DFT (r2SCAN) run on LiFeSe2 [P3m1], (01-11)-oriented surface finished: surface energy = 0.26 J/m2
r2SCAN+D4 run on C14H6N6Se [P1] finished: net moment = 0.00 μB/atom
DFT (r2SCAN) run on LuReN3 [Pnma], (1 2 1)-oriented surface finished: work function = 4.44 eV
DFT (r2SCAN) run on SrO2 [Pa-3], (100) surface finished: ionization energy = 3.02 eV
DFT (r2SCAN) run on Ti3Fe2Rh3Sn3 [Imm2] finished: density = 8.58 g/cm³, energy above competing phases = 24 meV/atom, cohesive energy = 5.05 eV/atom, states at Fermi level = 0.56 per eV per atom
DFT (r2SCAN) run on Ba3Ca2O5 [Cm] finished: density = 5.18 g/cm³, energy above competing phases = 94 meV/atom, cohesive energy = 5.30 eV/atom
DFT (r2SCAN) run on CrIr2 [Cmcm] finished: energy of formation = -0.24 eV/atom
PBEsol+DMFT at 600 K run on Li2FeO3 [C2/m], double counting: following, bands: pbesol, kelvin: 600 finished: magnetic ions' share of the states at the poorer edge of the gap by DMFT, taken as 0 if there is no gap or a wide band sets it = 30 %
r2SCAN+rVV10 run on LaGeP2 [P2_1/m] finished: volume = 22.4 Å³/atom
the RPA on the volume (on r2SCAN's orbitals) run on BaYAuSe3 [P2_1/m] finished: volume by the RPA = 27.40 Å³ per atom
PBEsol+DMFT at 600 K with a fixed double counting run on HfMoMn4Al2 [P4/mmm], double counting: fixed, bands: pbesol, kelvin: 600 finished: magnetic ions' share of the states at the poorer edge of the gap by DMFT, taken as 0 if there is no gap or a wide band sets it = 0.00 %
DFT (r2SCAN) run on Sn2Ge [R3m] finished: net moment = 0.00 μB/atom